Calculated properties

## Al1 As1 Ga2 Sb2 (No. 44)
MACE-MPA-0 (machine-learned potential) results
remark: without LO-TO splitting
highest-frequency Γ mode without LO–TO splitting: 304 cm^-1